First-principles data

Task: estimate the rev-vdW-DF2 result for the band of the Hf-O stretch of OH bonded to Hf and Ta (mixed with the Ta-O stretch of OH bonded to Hf and Ta; one mode per cell) at the reacting site after the step Ta-O-H* + HfCl4 → Ta-O-HfCl3* + HCl (earlier: TaCl5 binds at O-H and loses Cl as HCl, then H2O replaces the grafted group's Cl with OH, releasing HCl (four times)) on α-cristobalite SiO2(101) with 4.9 single silanols per nm² (1.6 nm² cell) (remark: such values missed their lab check in r2SCAN+rVV10; the product may have lower forms).
Answer: harm. freq. 425 cm⁻¹

Q: What does r²SCAN give for an O atom (bonded to 3 In; 2.61 Å from the defect) at interstitial H (charge +1; as a hydroxyl; nearest metals In at 2.4 Å, In at 2.6 Å, Zn at 2.8 Å, In at 2.8 Å and In at 2.8 Å) in amorphous In-Zn oxide (In:Zn = 5:1) (remark: such values missed their lab check; a learned potential made the glass)?
A: The ¹⁷O quadrupolar coupling constant C_Q is 4.84 MHz and the electric field gradient asymmetry parameter is 0.13.

Task: estimate the rev-vdW-DF2 result for the reaction MoCp2Cl2(g) + CH3OH(g) → Mo(s) + 2 CpH(g) + CO(g) + 2 HCl(g) (remark: this method missed its lab check, putting depositions too far uphill).
Answer: electronic reaction energy ΔEr 2.78 eV, reaction free energy at 200 °C with each gas at 1 bar 0.18 eV, reaction free energy at 300 °C with each gas at 1 bar -0.28 eV and reaction free energy at 400 °C with each gas at 1 bar -0.74 eV

Q: What does HSE06 on r2SCAN geometries give for an O atom (bonded to 2 In and 1 Ga; 3.39 Å from the defect) at an O vacancy holding two H (charge 0; as two H on metals; the missing O was bonded to 4 In; nearest metals In at 2.1 Å, In at 2.2 Å, In at 2.4 Å, In at 2.6 Å and In at 3.8 Å) in amorphous phase of In-Ga-Zn-O with 3:1:1 cation stoichiometry (remark: such values missed their lab check; a learned potential made the glass; the structure isn't a minimum in HSE06)?
A: The ¹⁷O quadrupolar coupling constant C_Q is 5.54 MHz.

Q: What does CCSD(T) with measured sublimation enthalpies and rev-vdW-DF2's formation energy of the solid give for the reaction Cu(hfac)(vtms)(g) + 2 Al(C2H5)3(g) → CuAl2(s) + vtms(g) + 3/5 CHCCHCCF2(g) + 6 C2H4(g) + 2 CO(g) + 1/2 H2(g) + 24/5 HF(g) (hfac: hexafluoroacetylacetonate, vtms: vinyltrimethylsilane, SiC5H12)?
A: The ΔrH(298 K) is 5.57 eV.

Task: estimate the RPBE on rescaled r2SCAN geometries result for Br trapped at a vacancy of Al in Ni2Al3 (P-3m1) (the lowest of the inequivalent Al sites, Br next to 5 Ni and 3 Al) (remark: not checked against measurements; the lowest interstitial has a host atom off its site, which may take a high barrier to reach; includes the vacancy's move to another kind of site).
Answer: interstitial Br–vacancy binding energy without zero-point correction (positive = attractive) 2.88 eV and Br–vacancy binding energy (relative to interstitial Br, positive for attraction, with r2SCAN ZPE correction) 2.88 eV

Q: What does rev-vdW-DF2 give for Al(CH3CH(CH2)CH3)3 adsorbed on Al/Ni-terminated NiAl(110) precovered with 6.1 Cl per nm² (simulation cell of 1.64 nm² in the surface plane) (remark: this method missed its lab check on clean surfaces; the layer rearranges into a higher form than its reference, and a lower one may exist; an adsorbed state may be short-lived; it may split as it lands; the search may have missed a lower arrangement of the layer)?
A: The ΔE_ads (negative for stable adsorption) is -1.00 eV.

Q: What does HISS give for P substituting for Si close to the interface of SiO2 with the polar 4H-SiC surfaces (depth 0.8 Å in the 4H-SiC, SiO2 on Si-face (0001), interface 1) (remark: one site in one model; shallow levels aren't counted)?
A: The favored charge state with the Fermi energy at the 4H-SiC VBM is 1 e and the stable charge q for a Fermi energy at the 4H-SiC conduction-band edge is -1 e.

Task: estimate the r2SCAN ΔSCF on r2SCAN+rVV10 geometries result for a C atom (in a molecule with no bond to the surface; bonded to H and 2 C; one of 4 alike) of intact adsorbed benzotriazole on NH2- and NH-covered beta-phase Si3N4(0001) (6.0 and 6.0 per nm², respectively) (coverage = 0.67/nm2) (remark: its lab check passed, but had no case like this).
Answer: C 1s BE (vs. E_vac of the adsorbate-free surface, one-point calibration to experiment) 289.09 eV

Q: What does PBEsol give for the band of the wag of SiH2 bonded to two O (one mode per cell) at the reacting site after the step O-SiH2(NHtBu)* + H2O → O-SiH2(OH)* + tBuNH2 (earlier: SiH2(NHtBu)2 binds at O-H and loses NHtBu as tBuNH2) on amorphous InGaZnO4 with 6.9 OH per nm² (1.2 nm² cell) (remark: not checked against measurements; one small patch, and a learned potential made the glass; the product may have lower forms; rough, from few k-points)?
A: The total in-plane IR intensity per cell (both components added) is 210 km/mol.

Q: What does r2SCAN ΔSCF on r2SCAN+rVV10 geometries give for a surface Cu atom (bonded to H and 9 Cu; level with the adsorbate-free surface's top heavy atom; one of 2 alike) beside the adsorbed product of the step GeH4 → GeH3* + H* on pristine Cu(111) (coverage = 1.14/nm2) (remark: its lab check passed, but had no case like this; the product may have lower forms)?
A: The Cu 2p3/2 binding energy (referenced to the Fermi level, calibrated to one measured line) is 932.71 eV, the Cu 2p3/2 binding energy shift relative to the substrate peak is -0.09 eV, the Cu 2p3/2 XPS shift due to initial-state effects, measured from the substrate's own peak is -0.13 eV and the screening component of the substrate-referenced copper 2p3/2 binding-energy shift is 0.04 eV.

Task: estimate the RPBE//r2SCAN+rVV10 result for the etch step *La + *OH + HF(g) → *La-F + H2O(g) (HF turning OH into H2O) on hydroxylated hexagonal La2O3(0001), with 10.0 OH per nm² (periodic slab with a lateral area of 1.20 nm²) (remark: not checked against measurements; a higher saddle may lie on the way; the saddle covers only a later part of the step; the saddle covers only part of the step; the surface has many forms, and lower ones may exist; the surface is metastable, as it has a lower form).
Answer: ΔE‡_rev (adsorbed products → TS) 0.13 eV

Task: estimate the HSE06 on r2SCAN geometries result for an O atom (bonded to 3 In and 1 Ga; 3.14 Å from the defect) at an O vacancy with one H 2.5 Å away (charge -1; as H on metal; the missing O was bonded to 3 In; the metals nearest to the vacant site are In at 1.6 Å, In at 1.9 Å, In at 2.2 Å, Ga at 3.2 Å and In at 3.5 Å) in amorphous InGaO_x (In/Ga = 1/1) (remark: such values missed their lab check; a learned potential made the glass; metals trap two of the electrons, and in HSE06 such forms are almost never as stable as charge +1).
Answer: ¹⁷O quadrupolar coupling constant C_Q 3.35 MHz

Task: estimate the r²SCAN result for an excess Rh atom in borophosphosilicate glass with B/Si = 3/14 and P/Si = 2/14 (q = -1, ensemble mean over amorphous models, lowest-energy site in each) (remark: the glass is a bond-switching model).
Answer: Bader partial charge of rhodium 0.14 e and net spin magnetization 0.0 Bohr magnetons

Task: estimate the binary-encounter-Bethe (BEB) theory on Hartree-Fock orbitals with an ωB97M-V threshold result for gaseous SbCl3(NHMe2) (name: trichloro(dimethylamine)antimony) (remark: not checked against measurements).
Answer: total EI cross section (70 eV) 21.0 Å², total EI cross section (100 eV) 20.2 Å², total EI cross section (200 eV) 15.7 Å², total EI cross section (500 eV) 9.03 Å² and total EI cross section (1000 eV) 5.43 Å²

Q: What does r2SCAN molecular dynamics give for one impact of a neutral 25 eV Kr atom on bare W(110) surface (normally incident on a substrate at 0 K, aimed 0.1 Å off the outermost tungsten atom, along a line 0.10 Å from top-layer tungsten and 1.48 Å from tungsten 2.1 Å beneath the top) (remark: one trajectory, not a mean)?
A: The kinetic energy of the retained atoms at the end of the 368 fs run is 6.51 eV, the ΔPE at the last time step (368 fs) is 7.57 eV and the energy extracted by the damping forces emulating the rest of the solid over the whole 368 fs run is 5.04 eV.

Task: estimate the PBEsol on HSE06 geometries result for Re on Ga's site in beta-Ga2O3 (C2/m) (charge +2, spin 1, on the Ga site with 6 O at a mean 2.00 Å, about C1 symmetry, nucleus: O with 2 Ga at 1.87 to 2.01 Å and 1 Re at 1.98 Å, 1.98 Å from the atom with the most spin).
Answer: ¹⁷O isotropic hyperfine coupling constant -3.01 MHz, anisotropic ¹⁷O hyperfine coupling constant b (A∥ = a + 2b) -6.66 MHz, CQ(¹⁷O) 4.69 MHz and site spin magnetisation (Voronoi-cell integration) 0.151 electrons

Q: What does LAK on r2SCAN geometries give for an O atom (bonded to 4 In; 3.48 Å from the defect) at an O vacancy (charge 0; the missing O was bonded to 4 In; nearest metals In at 1.9 Å, In at 2.2 Å, In at 2.3 Å, In at 2.7 Å and In at 3.9 Å) in amorphous phase of In-Ga-Zn-O with 4:1:1 cation stoichiometry (remark: such values missed their lab check; a learned potential made the glass)?
A: The ¹⁷O quadrupolar coupling constant C_Q is -3.36 MHz.

Q: What does DD-PBE0 on HSE06 geometries give for a boron atom occupying an aluminum lattice site next to a silicon atom occupying an aluminum lattice site in wurtzite AlN (P63mc) (charge 0, spin 1/2, about C1 symmetry, nucleus: B with 3 N at 1.59 Å and 1 Al at 2.46 Å, part of the defect and with the most spin)?
A: The isotropic component of the boron-11 hyperfine interaction is 98.5 MHz, the b(¹¹B) (A∥ = a + 2b) is 32.9 MHz, the ¹¹B quadrupolar coupling constant CQ is 0.16 MHz and the site spin magnetisation (Voronoi-cell integration) is 0.475 electrons.

Q: What does PBEsol give for a single H adatom on monolayer WS2 (remark: the same calculation in r2SCAN+rVV10 missed its lab check on barriers)?
A: The hopping barrier along the easiest diffusion direction is 0.233 eV.

Q: What does HSE06 give for an iron atom occupying a silicon lattice site in 3C-SiC (F-43m) (3C polytype, charge 0, spin 2, about C3v symmetry, nucleus: Fe with 4 C at 1.97 to 1.99 Å, part of the defect and with the most spin) (remark: transition-metal guests' couplings missed their lab check; may be spin-contaminated; the orbital term is left out, and may be large)?
A: The principal component of the ⁵⁷Fe hyperfine tensor (smallest in absolute value) is -7.21 MHz, the principal component of the ⁵⁷Fe hyperfine tensor (second largest in magnitude) is -7.21 MHz, the ⁵⁷Fe HFC tensor eigenvalue of greatest magnitude is -14.5 MHz and the core-polarization contribution to the ⁵⁷Fe isotropic hyperfine coupling constant is -28.9 MHz.

Q: What does RPBE on r2SCAN geometries give for In dissolved in TaN (P-6m2) (Δμi ≤ 0 and vacancy E_f ≥ 0 as the only bounds on the rich limits, no limits from other compounds) (remark: the same calculation in r2SCAN missed its lab check; may not be converged with the cell's size; this route is in doubt)?
A: The equilibrium activation energy Q for diffusion via N vacancies in the Ta-rich limit, measured from its lowest-energy site is 10.84 eV and the Q (V_N mechanism, equilibrium, N-rich, from the most stable site) is 16.51 eV.

Q: What does r2SCAN+rVV10 give for the etch step (*Ge)SiH2F → *GeH + SiHF(g) (SiHF leaving) on (111)-oriented germanium in which every top surface atom carries one H atom (periodic slab with a lateral area of 1.25 nm²)?
A: The change in outward dipole moment per cell after the reaction step and removal of any gaseous product, relative to the surface before the step is 0.07 e Å.

Task: estimate the r²SCAN result for a Ga atom (bonded to 4 O; to 5 O without the defect; 3.95 Å from the defect) at an O vacancy (charge 0; the missing O was bonded to 2 Ga and 1 Zn; nearest metals Ga at 1.3 Å, Zn at 1.8 Å, Ga at 2.4 Å, Ga at 2.9 Å and Zn at 3.5 Å) in amorphous GaZnO_x (Ga/Zn = 5/1) (remark: not checked against measurements; a learned potential made the glass; with the core hole its sign may differ).
Answer: initial-state Ga 1s binding energy relative to the average for gallium in the defect-free film -0.12 eV and initial-state contribution to the Ga 1s binding energy shift, referenced to the same atom with no defect present 0.28 eV

Task: estimate the PBEsol (partly with r2SCAN force constants) + T-matrix result for platinum in an interstitial position in zinc-blende GeSi (modeled as ordered, uncharged defect) (remark: not checked against measurements; from a small supercell, whose images affect the defect strongly; the real, disordered material conducts heat much less well; rough, as an atom is too loosely held to be harmonic).
Answer: lowest phonon scattering resonance frequency (sharp or broad) from phase-shift analysis 0.85 THz

Task: estimate the RPBE//r2SCAN+rVV10 result for the reaction N(g) → N(surface) on N/Ru(10-10) with 8.7 N atoms nm⁻² adsorbed on the originally clean surface (lateral cell area of 0.92 nm²) (remark: r2SCAN+rVV10 missed its lab check; r2SCAN+rVV10's magnetism here may be an artefact).
Answer: mean reaction energy between zero coverage and this coverage -5.22 eV

Q: What does ωB97M-V/SMD//B3LYP-D4 give for the aqueous oxidation of the Ge-Si bond of Ge(OH)3-SiH3 (a cluster model of SiGe) by ClO⁻ (3 further explicit waters, etchant at 1 mol/L, multistep oxidation) (remark: this method missed its lab check; only the oxidant's O transfer was searched, and its Cl transfer may be much faster; ωB97M-V's barriers for Ge and SiGe are far above those from measured etch rates)?
A: The Gibbs free energy barrier at 25 °C (largest rise from the reactants or any preceding minimum) is 32.3 kJ/mol, the per-bond log10 TST rate (rate in s⁻¹) for 1 M etchant at T = 25 °C is 7.1 and the log k2 (Eyring, per bond, k2 in M⁻¹ s⁻¹, 25 °C, infinite dilution) is 7.1.

Task: estimate the r2SCAN ΔSCF on HSE06 geometries result for an In atom (bonded to 5 O at 2.01 to 2.33 Å; 4.0 Å from the defect's centre; 0.7 Å into the amorphous SiO2 from the interface) at an O vacancy with added N (charge +5; 2.1 Å into the amorphous InGaZnO4 from the interface) in a stack of amorphous InGaZnO4 capped with amorphous SiO2 (remark: atoms' shifts narrowly missed their lab check; one small model of the interface; includes a wider rearrangement of the stack; an unsure alignment; atoms move off their sites; the passivant doesn't stay bonded at the defect; a final state kept from drawing electrons into an empty level; includes this model's interface dipole).
Answer: ΔBE(In 3d) vs. the interior mean of defect-free amorphous InGaZnO4 2.51 eV

Task: estimate the LDA result for polar o-HfO2 with 6.25% of the cations replaced by La and 1.56% of the O sites left vacant as compensation ((111) film under +2% biaxial strain, one quasirandom Hf30La2O63 supercell, lowest of the unconstrained polarization-reversal paths found, 32 f.u. reversed) (remark: not checked against measurements).
Answer: polarization reversal barrier 32.5 meV per formula unit

Task: estimate the r²SCAN result for an O atom (bonded to 4 Zn; 2.81 Å from the defect) at an O vacancy (charge 0; the missing O was bonded to 1 Ga and 3 Zn; nearest metals Zn at 1.4 Å, Ga at 1.7 Å, Zn at 1.9 Å, Zn at 2.4 Å and Zn at 3.4 Å) in amorphous GaZnO_x (Ga/Zn = 1/2) (remark: such values missed their lab check; a learned potential made the glass).
Answer: ¹⁷O quadrupolar coupling constant C_Q -1.73 MHz and electric field gradient asymmetry parameter 0.36

Task: estimate the PBE0-D3(BJ) on r2SCAN+rVV10 geometries result for the reaction Sc-O + HF → Sc-F + H-O of one molecule with one Sc-O bond in amorphous Sc2O3 (at one 2.04 Å bond picked as typical, with the attacked Sc bonded to 5 O, and the leaving O to 4 Sc at angles of 88°, 89° and 134° to the bond) (remark: the same calculation in r2SCAN+rVV10 missed its lab check on reaction energies; a learned potential made the glass; other bonds change too; the search is unsure in glasses with a metal; the molecule falls apart with no barrier; the attacked bond doesn't fully break).
Answer: energy of the product minus that of the free molecule plus the empty glass -0.76 eV

Task: estimate the r²SCAN result for a Zn atom (bonded to 4 O; 3.19 Å from the defect) at interstitial H (charge -1; as a hydroxyl; nearest metals Ga at 2.3 Å, In at 2.7 Å, Zn at 2.7 Å, In at 2.9 Å and In at 3.0 Å) in amorphous phase of In-Ga-Zn-O with 2:1:3 cation stoichiometry (remark: such values missed their lab check; a learned potential made the glass; the structure isn't a minimum in HSE06; it may ionize in a larger cell; metals trap two of the electrons, and in HSE06 such forms are almost never as stable as charge +1).
Answer: ⁶⁷Zn quadrupole coupling constant (C_Q) 22.6 MHz and electric field gradient asymmetry parameter 0.74